Simulation summary

- cubic Sc2O3 in Ia-3, Ta on Sc's site, on the 24d site with 6 O neighbours at a mean 2.12 Å: DFT (r2SCAN) nearest-neighbour Ta–O distance, charge state +1 1.99 angstrom, off-centre displacement of the Ta atom at charge +1 0.04 angstrom, nearest-neighbour Ta–O distance, charge state 0 1.99 angstrom, off-centre displacement of the Ta atom at charge 0 0.31 angstrom, nearest-neighbour Ta–O distance, charge state -1 1.98 angstrom, off-centre displacement of the Ta atom at charge -1 0.42 angstrom